formula & case & functional & remark & result \\
\hline
surface reaction CH3NC(CH3)(O)NCH3_ads → CH3NC(CH3)O_ads + CH3N_ads over Ru(10-15) & - & rev-vdW-DF2 & this method missed its lab check & reaction barrier measured from the adsorbed reactant 0.51 eV \\
decomposition of surface-bound CH4 to surface-bound CH3 and hydrogen adatom on Ni(111) & - & rev-vdW-DF2 & this method missed its lab check & reaction barrier measured from the adsorbed reactant 0.78 eV; saddle-point energy with respect to the gaseous reactant 0.65 eV \\
decomposition of surface-bound RhO(CH2CHCH2) to surface-bound Rh(CH2CHCH2) and oxygen adatom on Rh(111) & - & optB88-vdW//rev-vdW-DF2 & the same calculation in rev-vdW-DF2 missed its lab check & reaction barrier measured from the adsorbed reactant 0.15 eV \\
MoO2Cl2(ads) → MoO2Cl(ads) + Cl(ads) on Mo(110) at a Zn precoverage of 14.3 nm⁻² & 1.12 nm² cell & RPBE//rev-vdW-DF2 & - & reaction barrier measured from the adsorbed reactant 0.15 eV; saddle-point energy with respect to the gaseous reactant 0.18 eV; transition-state energy relative to that on the clean surface, both referenced to the gas phase 2.58 eV \\
the reaction SiF3I* → SiF2I* + F* on Si-terminated C54-TiSi2(111) & - & r2SCAN+rVV10//rev-vdW-DF2 & the same calculation in rev-vdW-DF2 missed its lab check; a lower path, on which other bonds change too, may exist; only an estimate, as no saddle converged & reaction barrier measured from the adsorbed reactant 0.86 eV; saddle-point energy with respect to the gaseous reactant 0.51 eV \\
splitting of Al(C2H5)F* into AlF* and C2H5* on Al-terminated γ-TiAl(110) & - & RPBE//rev-vdW-DF2 & - & reaction barrier measured from the adsorbed reactant 0.53 eV \\
decomposition of surface-bound CHCHCHCHCHO to surface-bound CHCHCHCHCO and hydrogen adatom on Co(0001) & - & optB88-vdW//rev-vdW-DF2 & the same calculation in rev-vdW-DF2 missed its lab check & reaction barrier measured from the adsorbed reactant 0.32 eV \\
I loss from SiBrI3* to give SiBrI2* and I* on the Si-terminated (10-11) facet of hexagonal-phase MoSi2 & - & RPBE//rev-vdW-DF2 & the reactant is unbound in this method, so this means little & reaction barrier measured from the adsorbed reactant 0.59 eV \\
reaction Al(N(CH3)2)(MeCp)* → Al(N(CH3)2)* + (MeCp)* on Al/Sc-terminated Al3Sc(111) & - & rev-vdW-DF2 & this method missed its lab check; the surface itself rearranges & reaction barrier measured from the adsorbed reactant 0.32 eV \\
decomposition of surface-bound NH2N to surface-bound NHN and hydrogen adatom on Ir(111) & - & r2SCAN+rVV10//rev-vdW-DF2 & the same calculation in rev-vdW-DF2 missed its lab check & reaction barrier measured from the adsorbed reactant 1.11 eV \\
the reaction TiNCl2* → TiNCl* + Cl* on N/Ti-terminated TiN(100) & - & optB88-vdW//rev-vdW-DF2 & the same calculation in rev-vdW-DF2 missed its lab check & reaction barrier measured from the adsorbed reactant 1.46 eV \\
cleavage of adsorbed SiCl3N(C(CH3)(NCH3))(CH3) into surface-bound N,N'-dimethylacetamidinate and SiCl3 on the silicon-terminated (011) face of MnP-type RhSi (axes chosen so that b < a < c) & Me-amd: N,N'-dimethylacetamidinate & RPBE//rev-vdW-DF2 & a lower, chelated state may have been missed; a lower path, on which other bonds change too, may exist; only an estimate, as no saddle converged; the reactant is unbound in this method, so this means little & reaction barrier measured from the adsorbed reactant 1.67 eV \\
I atom transfer from adsorbed AlH(CH3)2I to the Al-terminated Al3Ti(110) surface, leaving AlH(CH3)2* & - & optB88-vdW//rev-vdW-DF2 & the same calculation in rev-vdW-DF2 missed its lab check; a bond is so stretched that an adsorbate may be little more than its pieces; the path may not begin at the reactant's pose & reaction barrier measured from the adsorbed reactant 0.21 eV \\
the reaction CH2CHCCH* → CHCHCCH* + H* on Co/Si-terminated CoSi2(110) & - & optB88-vdW//rev-vdW-DF2 & the same calculation in rev-vdW-DF2 missed its lab check & reaction barrier measured from the adsorbed reactant 0.83 eV; saddle-point energy with respect to the gaseous reactant -1.90 eV \\
the reaction Co(CH2CHCH2)(CO)2* → Co(CH2CHCH2)(CO)* + CO* on Co/Si-terminated CoSi(100) & - & optB88-vdW//rev-vdW-DF2 & the same calculation in rev-vdW-DF2 missed its lab check; the barrier may be too low, as DFT didn't follow the whole path & reaction barrier measured from the adsorbed reactant 0.22 eV \\
the reaction Al(EtCp)Cl* → AlCl* + (EtCp)* on Al/Ni-terminated NiAl(110) & - & RPBE//rev-vdW-DF2 & the saddle has no imaginary mode on a rigid slab & reaction barrier measured from the adsorbed reactant 0.71 eV \\
reaction MoH2Cp2* → MoH2(Cp)* + (Cp)* on Mo/N-terminated β-Mo2N(001) & - & optB88-vdW//rev-vdW-DF2 & the same calculation in rev-vdW-DF2 missed its lab check; it probably has a faster way to split & reaction barrier measured from the adsorbed reactant 0.04 eV; saddle-point energy with respect to the gaseous reactant -3.77 eV \\
SiCl3N(CH3)2(ads) → SiCl2N(CH3)2(ads) + Cl(ads) on Si-terminated IrSi(011) (axes b < a < c) & - & rev-vdW-DF2 & this method missed its lab check & reaction barrier measured from the adsorbed reactant 0.34 eV; saddle-point energy with respect to the gaseous reactant -0.73 eV \\
reaction cyclo[CCCH2CCCHCHCH]* → CH2CCCHCHCHCC* on Al/Ir-terminated IrAl(110) & - & rev-vdW-DF2 & this method missed its lab check; the barrier may be too low, as DFT didn't follow the whole path & reaction barrier measured from the adsorbed reactant 1.10 eV \\
elementary step CH3CH(CH3)N* → CH3C(CH3)N* + H* at the Ni/Si-terminated (111) surface of NiSi & - & r2SCAN+rVV10//rev-vdW-DF2 & the same calculation in rev-vdW-DF2 missed its lab check & reaction barrier measured from the adsorbed reactant 0.45 eV \\